First-principles data

When Co4 Ge1 Ti1 [P-6m2] is calculated with DFT (r2SCAN) (remark: doubtful), the density of states within about 0.2 eV of the Fermi energy is 1.211 states/eV per atom, the spin polarisation near the Fermi level is -45.90 % and the largest single-site spin moment (m_max) is 1.475 μB. When N8 Pb1 Si5 [R-3m] (on the lattice of GeSi5N8) is calculated with DFT (PBEsol), the theoretical E_gap is 1.17 eV. When Ruddlesden-Popper Ba2ZrO4 [I4/mmm] is calculated with DFT (PBE) (remark: without LO-TO splitting), the maximum zone-center phonon frequency (no LO-TO splitting) is 512 cm^-1. We ran AM05 on Co3 Fe4 Pd1 [P4/mmm] and found that its magnetic moment is 2.05 Bohr magnetons per atom.